DFT (LDA) gives Al4AsPSb2 in P-42m (remark: doubtful: it includes the strain energy of another functional's geometry) a mixing energy relative to Al2AsSb and Al2PSb in the P-4m2 structure of 0.942 meV/atom.